Simulation summary

When the ordered Mg₂RhSn₀.₅Ge₀.₅(112̄0) surface (P6̄m2, No. 187) (8.8 Å film) is calculated with DFT (PBEsol), the surface energy γ is 1.13 J m-2.

When neutral V_Hf in HfPt₂Si₂ (I4/mmm, No. 139) (25-atom cell, from the pure elements) is calculated with r2SCAN meta-GGA, the E_f is 1.80 eV.